Simulation summary

| Compound | Symmetry | Theory | Result |
|---|---|---|---|
| cubic K2TiReO6 | No. 225 | DFT (PBE) | E_form -2.16 eV/atom |
| rhombohedral Ag2TcCl6 | No. 148 | hybrid DFT (HSE06) | calculated smallest direct band-gap energy Eg,dir 2.69 eV |